Computed values

cesium disulfate (C2) / DFT (r2SCAN) / formation energy from the elements -1.79 eV atom⁻¹
LiBa4Ta3O12 (R3m) / DFT (PBEsol) / formation energy from the elements -3.02 eV atom⁻¹